Simulation summary

1. Sc<sub>4</sub>CuRuAg<sub>4</sub> (#65): DFT (LDA) (remark: doubtful: it includes the strain energy of another functional's geometry) energy of mixing from Sc2RuAg2 and Sc2CuAg2 in the I4/mmm structure 3.187 meV/atom